Computed values

## Ca$_{3}$IrAg (Fmmm, no. 69)
r2SCAN meta-GGA results
reflectance (450 nm): 46 %
reflectance (550 nm): 52 %
reflectance (633 nm): 56 %
reflectance (650 nm): 57 %

## CrIr$_{3}$ (P6$_{3}$/mmc, no. 194)
r2SCAN meta-GGA results
reflectance (450 nm): 69 %
reflectance (550 nm): 65 %
reflectance (633 nm): 61 %
reflectance (650 nm): 60 %

## Ta5Ge3 (I4/mcm)
r2SCAN meta-GGA results
reflectance (450 nm): 45 %
reflectance (550 nm): 50 %
reflectance (633 nm): 51 %
reflectance (650 nm): 52 %

## TiPd$_{8}$ (I4/mmm, no. 139)
r2SCAN meta-GGA results
reflectance (450 nm): 68 %
reflectance (550 nm): 65 %
reflectance (633 nm): 65 %
reflectance (650 nm): 66 %

## Ti$_{2}$Ni$_{12}$P$_{7}$ (P$\bar{6}$, no. 174)
r2SCAN meta-GGA results
reflectance (450 nm): 48 %
reflectance (550 nm): 47 %
reflectance (633 nm): 50 %
reflectance (650 nm): 50 %

## ScNi$_{2}$Ge (P6$_{3}$/mmc, no. 194)
r2SCAN meta-GGA results
reflectance (450 nm): 39 %
reflectance (550 nm): 41 %
reflectance (633 nm): 45 %
reflectance (650 nm): 47 %

## LiHfSnS$_{4}$ (Imma, no. 74)
r2SCAN meta-GGA results
reflectance (450 nm): 22 %
reflectance (550 nm): 28 %
reflectance (633 nm): 28 %
reflectance (650 nm): 27 %

## CoIr$_{7}$ (Fm$\bar{3}$m, no. 225)
r2SCAN meta-GGA results
reflectance (450 nm): 74 %
reflectance (550 nm): 72 %
reflectance (633 nm): 74 %
reflectance (650 nm): 74 %

## Sc$_{2}$MgAu (P4/mmm, no. 123)
r2SCAN meta-GGA results
reflectance (450 nm): 43 %
reflectance (550 nm): 53 %
reflectance (633 nm): 53 %
reflectance (650 nm): 54 %

## MoNi$_{2}$Pt (Pnma, no. 62)
r2SCAN meta-GGA results
reflectance (450 nm): 66 %
reflectance (550 nm): 65 %
reflectance (633 nm): 65 %
reflectance (650 nm): 65 %

## Sc$_{3}$CoAl$_{3}$Si$_{2}$ (P$\bar{6}$2m, no. 189)
r2SCAN meta-GGA results
reflectance (450 nm): 53 %
reflectance (550 nm): 49 %
reflectance (633 nm): 52 %
reflectance (650 nm): 52 %

## CaLaMgZn (P4mm, no. 99)
r2SCAN meta-GGA results
reflectance (450 nm): 61 %
reflectance (550 nm): 61 %
reflectance (633 nm): 62 %
reflectance (650 nm): 61 %

## Y$_{3}$Ag$_{2}$Zn (P4/mmm, no. 123)
r2SCAN meta-GGA results
reflectance (450 nm): 37 %
reflectance (550 nm): 48 %
reflectance (633 nm): 54 %
reflectance (650 nm): 54 %

## MnPt6Al (P4/mmm)
r2SCAN meta-GGA results
reflectance (450 nm): 63 %
reflectance (550 nm): 58 %
reflectance (633 nm): 58 %
reflectance (650 nm): 59 %

## CrMnFe2N (P4/mmm)
r2SCAN meta-GGA results
reflectance (450 nm): 50 %
reflectance (550 nm): 50 %
reflectance (633 nm): 49 %
reflectance (650 nm): 49 %

## Fe$_{2}$TiAl (P4/mmm, no. 123)
r2SCAN meta-GGA results
reflectance (450 nm): 50 %
reflectance (550 nm): 50 %
reflectance (633 nm): 49 %
reflectance (650 nm): 50 %